Hg3TeS2 (Imm2) by r2SCAN+rVV10 → G-modulus 12 GPa, Young's modulus E 34 GPa
Zr3Ra4O10 (I4/mmm) by HSE06 hybrid DFT → calculated energy gap 4.69 eV